Calculated properties

the formation of RuH(CH2CHCHCH2)(SiH3)(CO)2 from Ru(CH2CHCHCH2)(CO)2 and SiH4 by gas-phase oxidative addition was studied in CCSD(T)//ωB97X-D3(BJ) (remark: the same calculation in ωB97M-V missed its lab check on activation energies; a far lower saddle may exist; its basis overbinds saddles with such heavy atoms, so the barrier is probably too low), where its transition-state enthalpy at 298 K (relative to the separated reactants, singlet path, step 2 of 2) equals -85.2 kJ/mol.
the formation of CoH2(CO)3 from Co(CO)3 and H2 by gas-phase oxidative addition was studied in r²SCAN-D4//ωB97X-D3(BJ) (remark: the same calculation in ωB97M-V missed its lab check on activation energies; a lower saddle may exist), where its transition-state enthalpy at 298 K (relative to the separated reactants, doublet path, step 2 of 2) equals 14.0 kJ/mol.
Within ωB97M-V//ωB97X-D3(BJ), the addition reaction WOCl4 + BCl3 → W(BCl2O)Cl5 in the gas phase (remark: not checked against measurements) is found to have a transition-state enthalpy at 298 K (relative to the separated reactants, singlet path, step 2 of 2) of 13.9 kJ/mol.
the gas-phase addition MoO2Br2 + HCHO → Mo(HCOO)(OH)Br2 was studied in ωB97M-V//ωB97X-D3(BJ) (remark: not checked against measurements), where its transition-state enthalpy at 298 K (relative to the separated reactants, singlet path, step 2 of 2) equals 207.4 kJ/mol.
Within PW6B95-D3(BJ)//ωB97X-D3(BJ), the gas-phase oxidative addition Ru(chd)(CO)2 + HCl → RuH(chd)Cl(CO)2 (chd: 1,3-cyclohexadiene) (remark: the same calculation in ωB97M-V missed its lab check on activation energies; part of the path wasn't followed, so the barrier may be higher; a lower saddle may exist) is found to have a transition-state enthalpy at 298 K (relative to the separated reactants, singlet path, step 1 of 2) of -24.5 kJ/mol.
the gas-phase reaction C6H5NH2 + SiCl(OSiH3)3 → HCl + Si(OSiH3)3(NHC6H5) (second reactant: a molecular model of a chloride; surface modeled: silica) was studied in PW6B95-D3(BJ)//ωB97X-D3(BJ) (remark: not checked against measurements), where its transition-state enthalpy at 298 K (relative to the separated reactants, singlet path, step 1 of 2) equals 35.2 kJ/mol.
the gas-phase reaction between MoOF4 and SiCl3 yielding MoOF3 and SiCl3F by abstraction was studied in PBE0-D3(BJ)//ωB97X-D3(BJ) (remark: the same calculation in ωB97M-V missed its lab check on activation energies; part of the path wasn't followed, so the barrier may be higher), where its transition-state enthalpy at 298 K (relative to the separated reactants, doublet path) equals -15.4 kJ/mol.
the ligand-exchange reaction CpNi(allyl) + AlH3 → CpNiH + AlH2(CH2CHCH2) in the gas phase was studied in ωB97M-V//ωB97X-D3(BJ) (remark: not checked against measurements; spin-contaminated), where its transition-state enthalpy at 298 K (relative to the separated reactants, singlet path, step 1 of 2) equals -2.9 kJ/mol.
the gas-phase ligand exchange MoOCl4 + AlH3 → MoH(O)Cl3 + AlH2Cl was studied in PBE0-D3(BJ)//ωB97X-D3(BJ) (ωB97X-V for some structures) (remark: not checked against measurements), where its transition-state enthalpy at 298 K (relative to the separated reactants, singlet path, step 2 of 2) equals -93.0 kJ/mol.
Within r²SCAN-D4//ωB97X-D3(BJ), the homogeneous gas-phase protolytic reaction between TaI5 and N2H4 producing Ta(NH2NH)I4 and HI (remark: the same calculation in ωB97M-V missed its lab check on activation energies) is found to have a transition-state enthalpy at 298 K (relative to the separated reactants, singlet path, step 1 of 2) of -48.5 kJ/mol.
Within PW6B95-D3(BJ)//ωB97X-D3(BJ), the metathesis reaction SiCl4 + AlH(CH3)2 → SiHCl3 + Al(CH3)2Cl in the gas phase (remark: not checked against measurements) is found to have a transition-state enthalpy at 298 K (relative to the separated reactants, singlet path, step 1 of 2) of -7.3 kJ/mol.
Within r²SCAN-D4//ωB97X-D3(BJ), the gas-phase ligand exchange Ir(acac)(CO)2 + BCl3 → IrCl(CO)2 + BCl2OC(CH3)(CHC(CH3)(O)) (acac: acetylacetonate) (remark: not checked against measurements) is found to have a transition-state enthalpy at 298 K (relative to the separated reactants, singlet path, step 1 of 2) of 6.3 kJ/mol.
Within PBE0-D3(BJ)//ωB97X-D3(BJ), the metathesis reaction WF6 + AlH(CH3)2 → WHF5 + Al(CH3)2F in the gas phase (remark: not checked against measurements) is found to have a transition-state enthalpy at 298 K (relative to the separated reactants, singlet path, step 1 of 2) of 0.9 kJ/mol.
the metathesis reaction WF6 + TiCl4 → WClF5 + TiCl3F in the gas phase was studied in PW6B95-D3(BJ)//ωB97X-D3(BJ) (remark: not checked against measurements), where its transition-state enthalpy at 298 K (relative to the separated reactants, singlet path, step 1 of 2) equals 49.1 kJ/mol.
the gas-phase silylation Ir(MeCp)(cod) + SiH4 → Ir(SiH3)(cod) + MeCpH (MeCpH: 1-methylcyclopentadiene, cod: 1,5-cyclooctadiene) was studied in PW6B95-D3(BJ)//ωB97X-D3(BJ) (remark: not checked against measurements), where its transition-state enthalpy at 298 K (relative to the separated reactants, singlet path, step 2 of 2) equals 122.4 kJ/mol.
Within r²SCAN-D4//ωB97X-D3(BJ), the gas-phase reaction MoO2Br2 + Si(OCH3)(OSiH3)3 → MoO2(CH3O)Br + SiBr(OSiH3)3 (second reactant: a molecular model of a methoxy group; surface modeled: silica) (remark: not checked against measurements; part of the path wasn't followed, so the barrier may be higher) is found to have a transition-state enthalpy at 298 K (relative to the separated reactants, singlet path) of 70.6 kJ/mol.